Computed values

## MgZn₇S₅Se₃ in No. 8, Br_{S} center (site 3 of 5), 1 in 10
LDA results
remark: doubtful: it includes the strain energy of another functional's geometry
energy of substitution: 1.72 eV

## NiAs-type PtSn in P63/mmc, Si substituting for Sn, 1 in 24
PBEsol results
energy of substitution: 0.19 eV